Simulation summary

Crystal	Symmetry	Case	Theory	Remark	Result
hydroxylated monoclinic HfO2(-111), with 2.3 terminal OH and 2.3 bridging OH per nm²	-	Hf atom (in C2H7HfO3; bonded to 3 O, and to 2 O of the surface) of the adsorbed product of the step O-Hf(OMe)3* + H2O → O-Hf(OH)(OMe)2* + MeOH (earlier: Hf(OMe)4 monomer binds at O-H and loses OMe as MeOH), coverage 0.76 per nm²	HSE06 ΔSCF on r²SCAN+rVV10 geometries	its lab check passed, but had no case like this; the product may have lower forms; less sure for a transition metal in a compound	E_B(Hf 4f7/2) − E_B(substrate Hf 4f7/2) 0.16 eV
surface-hydroxylated α-Al2O3(0001) with bridge-bonded OH at an areal density of 15.3 nm⁻²	-	band of the O-H stretch of OH bonded to two Al (the lower in wavenumber of 2 such; one mode per cell) at the reacting site before the step O-H* + SiCl4 → O-SiCl3* + HCl, simulation cell of 1.4 nm²	r²SCAN+rVV10	not checked against measurements	IR intensity per cell with the field normal to the surface 7.1 km/mol
Co(CO)2⁻ formation by electron attachment to gas-phase CoH(CO)2 with loss of a neutral hydrogen atom	-	-	PBE0-D3(BJ)//ωB97X-D3(BJ)	not checked against measurements; a ground state's spin is unsure	thermochemical threshold at 0 K 1.28 eV
homogeneous gas-phase silylation step GeCl4 + SiH4 → GeCl3SiH3 + HCl	-	-	transition-state theory with Eckart tunneling on CCSD(T)//ωB97X-D3(BJ)	not checked against measurements; its basis overbinds saddles with such heavy atoms, so the barrier is probably too low	decadic logarithm of the reaction rate constant in cm³ per molecule per second at 100 °C in the high-pressure limit -47.3; decadic logarithm of the reaction rate constant in cm³ per molecule per second at 200 °C in the high-pressure limit -39.9; decadic logarithm of the reaction rate constant in cm³ per molecule per second at 300 °C in the high-pressure limit -35.1; decadic logarithm of the reaction rate constant in cm³ per molecule per second at 400 °C in the high-pressure limit -31.6
a-SiO2 (4.1 OH/nm²)	-	etch step (*O)2SiF2 + HBr(g) → (*O)SiBrF2 + *OH (HBr breaking the Si-O back bond; once the site has reacted with 1 HF), Si site with initial bond lengths Si-F 1.57, 1.58 Å and Si-O 1.60, 1.61 Å, breaking the 1.61 Å bond, 1.45 nm² cell	HSE06-D3(BJ)//r²SCAN+rVV10 with a ωB97M-V cluster correction	r2SCAN+rVV10 missed its lab check on barriers; one patch of a glass that a learned potential made; one site of one small amorphous model; the surface is metastable, as it has a lower form	E(TS) − E(adsorbed reactants) 1.45 eV; transition-state energy minus the sum of the isolated reactant energies 1.00 eV; back-reaction barrier 0.92 eV
fcc Cu(111) / Al3-terminated C15 Al2La(111) junction	-	stacking from bottom to top, 16:3 coincidence cell, strain ≤ 0.8%, close-packed rows rotated by 30° from one crystal to the next	DFT (r2SCAN)	an idealized interface; a lower structure may exist	interplanar distance across the Cu/Al2La interface (Cu lower, Al2La upper) 2.04 Å; minimum Cu-Al interatomic distance, lower Cu to upper Al2La 2.35 Å; minimum Cu-La interatomic distance, lower Cu to upper Al2La 3.39 Å
polar orthorhombic (Pca21) HfO2 with Zr on 25% of the cation sites, with the dopants filling adjacent cation planes in turn, normal to the polar phase's a axis	-	stress-free, Hf24Zr8O64 cell, uniform polarization reversal with the polar and spacer layers swapping roles	DFT-PBEsol	the same calculation in r2SCAN+rVV10 missed its lab check; another path to the same state is lower; real films switch at far lower fields	forward-switching intrinsic E_c, from the steepest gradient of the energy–polarization path 16.8 MV/cm; intrinsic coercive field from the maximum slope of the switching path, backward 16.8 MV/cm
the reaction SiH2* → SiH* + H* on Mo(110)	-	-	harmonic transition-state theory on optB88-vdW//rev-vdW-DF2	the same calculation in rev-vdW-DF2 missed its lab check on barriers	log10 of the forward rate constant in s⁻¹ at 200 °C 11.5; log10 of the forward rate constant in s⁻¹ at 300 °C 11.7; log10 of the forward rate constant in s⁻¹ at 400 °C 11.9; 300 °C reverse rate constant per site at unit coverages, log10(k/s⁻¹) 8.7
wurtzite ZnO	-	N-vacancy pair (NO–VO), charge +2, spin 1/2, about Cs symmetry, nucleus: Zn with 1 N at 1.88 Å and 2 O at 1.89 Å, 1.88 Å from the atom with the most spin	hybrid DFT (HSE06)	the isotropic part lacks core polarization	isotropic hyperfine coupling constant of ⁶⁷Zn -36.5 MHz; ⁶⁷Zn anisotropic hyperfine constant b (A∥ = a + 2b) -3.38 MHz
insertion CoCl2(g) + SiH2(g) → Co(SiH2Cl)Cl(g)	-	-	ωB97X-D3(BJ)	the bond is only partly broken in the product	entropy of reaction at 298 K and 1 bar -131.5 J/(mol K); ΔZPE_rxn 14.3 kJ/mol
10-cation-layer free-standing (110) slab of NaCl-type MgO (Fm-3m)	-	uncovered surfaces	r²SCAN+rVV10	not checked against measurements	γ_surf (mean of both faces) 2.70 J/m^2; energy relative to the bulk rock salt (Fm-3m) phase 418.4 meV per cation; magnitude of the vacuum-level offset between the two faces 0.00 eV
β-Si3N4	P6_3/m	Sn substitutional on Si (SnSi), charge 0, atom: N with 3 Si at 1.75 to 1.76 Å, 3.0 Å from the defect	r²SCAN ΔSCF	such values missed their lab check	N 1s binding energy shift with respect to the corresponding site in the pristine bulk 0.24 eV; ΔE_B(N 1s) relative to the perfect-crystal N site average 0.34 eV; N 1s initial-state CLS vs. the equivalent site in defect-free bulk 0.34 eV; final-state term of the N 1s CLS (referenced to the equivalent site in the defect-free bulk) -0.10 eV